Simulation summary

We ran DFT-r2SCAN on the molybdenum–oxygen complex (Mo_In–O_i) in bixbyite indium sesquioxide (Ia-3) (charge +3, on the In site with 6 O at 2.13 to 2.23 Å) and found that its Bader charge of In (mean over 2 atoms 3.9 Å from the defect's centre) is 1.94 e and its Bader charge of O (one atom 4.0 Å from the defect's centre) is -1.27 e.